DFT-HSE06 predicts that Au at a substitutional site (Au(Si)) in diamond cubic silicon (charge +1, spin 1, about Cs symmetry, nucleus: Si with 4 Si at 2.34 to 2.37 Å, 3.92 Å from the atom with the most spin) (remark: the ground state is unsure; the isotropic part lacks core polarization) has a ²⁹Si A-tensor principal component of least magnitude of -3.28 MHz, a ²⁹Si principal hyperfine coupling constant (intermediate in magnitude) of -3.81 MHz and a largest-magnitude principal value of the ²⁹Si hyperfine tensor of -9.52 MHz.